Computed values

crystal, space group, system, experiment, theory, remark, result
orthorhombic Bi₂CuAlS₅, Cmc2₁, -, -, r2SCAN+rVV10, -, enthalpy of formation -0.6 eV atom⁻¹
triclinic PmTaBr₈, P1̄, -, -, "the learned potential PET-OMat, at its own relaxed structure and not DFT's", -, MLIP-relaxed volume 38.43 Å^3/atom; MLIP formation energy (MLIP-relaxed structures) -1.315 eV atom⁻¹; MLIP energy above competing phases (MLIP-relaxed structures) 22 meV atom⁻¹
half-Heusler VCoSb(110), -, -, -, r2SCAN+rVV10, -, work function 4.5 eV
monoclinic ordered PdSe₀.₅S₀.₅, P2/m, -, -, r2SCAN+rVV10, -, net spin moment 0.0 μB per atom
tetragonal ScMgMn₂Ge₂, P4mm, -, -, r2SCAN meta-GGA, -, B_0 80 GPa
trigonal Co₂PdGa₃, P3̄m1, -, -, r2SCAN meta-GGA, -, average volume per atom 13 Å^3/atom
orthorhombic RbTlI₄, Pnna, start: r²SCAN, -, derived from DFT (r2SCAN), -, r2SCAN mean-field band gap underlying one-shot GW 1.75 eV
trigonal NaPbTe, P3̄m1, -, -, optB86b-vdW, -, average volume per atom 40 Å^3/atom
CuRuO5, C2/c, -, -, r2SCAN+rVV10, -, calculated density 4.28 g/cm3; formation energy with respect to competing phases 212 meV atom⁻¹; cohesive energy 4.17 eV atom⁻¹; total density of states (TDOS) at E_F 0.33 per eV per atom
orthorhombic CoNi₃Si₂, Pmn2₁, -, -, r2SCAN meta-GGA, -, average volume per atom 11 Å^3/atom
tetragonal V₂ZnSn₂, P4/nmm, -, -, r2SCAN meta-GGA, -, largest local moment 2.35 Bohr magnetons; μ_0M 0.00 T; modulus of the electron spin polarization P(E_F) 0.00 %; energy by which FM order is favored over the best competing order -218 meV per magnetic atom
monoclinic Cs₄Li₂Cu₅GaF₂₄, P2/m, -, -, r2SCAN+U, -, calculated density 4.43 g/cm3; formation energy with respect to competing phases 0 meV atom⁻¹
famatinite Cu₃SbS₄, -, -, density 4.52 g/cm³ (famatinite), r2SCAN+rVV10, -, calculated density 4.78 g/cm3; cohesive energy 3.75 eV atom⁻¹; total density of states (TDOS) at E_F 0.124 per eV per atom
tetragonal V₃Mn₅NiGa₃, I4̄m2, -, -, r2SCAN meta-GGA, -, average volume per atom 13 Å^3/atom
Y2CoNi9, Cmmm, -, -, r2SCAN meta-GGA, -, net spin moment 0.4 μB per atom
ScGa3O6, R3, -, -, r2SCAN meta-GGA, -, theoretical minimum vertical gap between the valence and conduction bands 4.28 eV
alpha-sodium aluminum dioxide, R3̄m, -, "density 3.61 g/cm³ (α-NaFeO2 type, high-pressure form, synthesised at 110 kbar and 900 C)", r2SCAN meta-GGA, -, calculated density 3.62 g/cm3; cohesive energy 5.37 eV atom⁻¹
Al2SeS3, P-1, no spin, -, r2SCAN+rVV10, -, calculated density 2.91 g/cm3; cohesive energy 4.10 eV atom⁻¹; total density of states (TDOS) at E_F 0.453 per eV per atom
trigonal ScZrN, P3m1, -, -, r2SCAN meta-GGA, -, calculated density 5.12 g/cm3; formation energy with respect to competing phases 101 meV atom⁻¹; cohesive energy 6.20 eV atom⁻¹; total density of states (TDOS) at E_F 0.53 per eV per atom
ZnPtO2, P42/m, -, -, r2SCAN meta-GGA, -, net spin moment 0.0 μB per atom
tetragonal IrCu₂Ag, P4mm, -, -, r2SCAN meta-GGA, -, enthalpy of formation 0.0 eV atom⁻¹
Nb6Mn6Ge4BSb, P-62m, -, -, r2SCAN meta-GGA, -, calculated density 7.97 g/cm3; formation energy with respect to competing phases 43 meV atom⁻¹; cohesive energy 4.96 eV atom⁻¹; total density of states (TDOS) at E_F 0.43 per eV per atom
orthorhombic HfV₂O₅, Cmcm, -, -, r2SCAN+U+rVV10, -, enthalpy of formation -3.0 eV atom⁻¹
tetragonal Ca₁₂La₃SmO₁₄, P4mm, -, -, r2SCAN meta-GGA, 4f moments left out, largest local moment 0.14 Bohr magnetons; μ_0M 0.03 T; modulus of the electron spin polarization P(E_F) 36 %